Simulation summary

Task: estimate the RPBE ΔSCF on r²SCAN+rVV10 geometries result for a surface Ru atom (bonded to 2 H and 9 Ru; level with the adsorbate-free surface's top heavy atom; one of 3 alike) beside reacted Ti(NMe2)4 (turned into C8H25N4Ti (with H from the slab, with no bond to the surface)) on Ru(0001), with a full layer of H in fcc hollows (coverage 0.99 per nm²) (remark: its lab check passed, but had no case like this; other products may be lower).
Answer: Ru 3d5/2 core-electron binding energy (CEBE) from EF on a scale anchored to one measured line 279.73 eV and Ru 3d5/2 CLS relative to the substrate component -0.27 eV